Crystal; System; Method; Result
clean Si(001)-2×1; "reaction Si3H8(g) → SiH(SiH3)2* + H* (dissociative adsorption; SiH(SiH3)2 goes to the Ge atom and H to the Si atom) at neighbouring atoms of two dimers in one row (bare Si and bare Ge), 2.36 nm² cell"; r2SCAN+rVV10; "R(Si-Ge) in the transition-state geometry, new bond 2.95 Å; R(H-Si) in the transition-state geometry, new bond 1.71 Å; TS bond length of the Si–H bond that is cleaved 1.74 Å; νi(TS), lower bound 100 cm^-1"
Ge(110) surface with its remaining dangling bonds terminated by H; reaction SiH3Cl(g) → SiH2Cl* + H* (dissociative adsorption) at two bonded surface atoms (bare Ge and bare Ge), 1.36 nm² simulation cell; r2SCAN+rVV10; "R(Si-Ge) in the transition-state geometry, new bond 2.68 Å; R(H-Ge) in the transition-state geometry, new bond 1.66 Å; TS bond length of the Si–H bond that is cleaved 1.79 Å; νi(TS), lower bound 134 cm^-1"